First-principles data

substitutional P (for Si) at the B20-CoSi/WC-TaN (001)/(0001) coincidence interface, TaN Ta-terminated, 1 solute per 1.54 nm², 8:21 surface unit cell match, twist angle 0°, TaN strain -0.5% and -1.5% by RPBE (remark: not checked against measurements; an idealized interface, with no sites tried inside the TaN; the interface was relaxed in a higher electronic state) → segregation energy from a substitutional site in bulk CoSi (negative if bound) (most stable site) -0.85 eV